First-principles data

Formula & Space group & System & Method & Remark & Highest optical phonon frequency at Γ [cm-1] & observed \\
\hline
ScGe$_2$SbSe$_5$ & No. 156 & - & rVV10 & without LO-TO splitting & 250 & - \\
alpha-MgCl$_2$ & No. 166 & (0001) plane strained biaxially by +1.2% & PBE+D3(BJ) & without LO-TO splitting & 337 & - \\
CdZnSe2 & P3m1 & - & PBEsol & without LO-TO splitting & 210 & - \\
CaFe2Te4 & Imma & - & MACE-MPA-0 (machine-learned potential) & doubtful: it relaxed to a cell whose proportions differ from the given one's by over 8%; without LO-TO splitting & 212 & - \\
NiAs-type CrSb & P63/mmc & - & MACE-MPA-0 (machine-learned potential) & without LO-TO splitting & 200 & - \\
KScZr2O6 & Amm2 & - & MACE-MPA-0 (machine-learned potential) & without LO-TO splitting & 772 & - \\
HfSSe & No. 156 & (0001) plane strained biaxially by -2.4% & PBE+D3(BJ) & without LO-TO splitting & 320 & - \\
S & No. 152 & - & SCAN & without LO-TO splitting & 503 & S (orthorhombic (rhombic), Fddd): highest zone-centre phonon = 477 cm⁻¹ (100 K, Raman-active Ag internal mode, Raman scattering) \\